compound  system  method  remark  energy of segregation from the film centre (negative if exothermic) [eV per Y]
vacuum-separated HfO<sub>2</sub> (111) slab containing 6 cation planes and constructed from the non-centrosymmetric orthorhombic structure (space group Pca2_1)  polar axis c, with 1 × (OH⁻ added on the positive face and H⁺ added on the negative face), doped with 2 Y for Hf and 1 O vacancy per 45 Å² cell, dopants in the outermost cation layer at the polarization's negative face  PBEsol on r2SCAN+rVV10 geometries  the same calculation in r2SCAN+rVV10 missed its lab check; includes a lasting rearrangement of the host  -0.770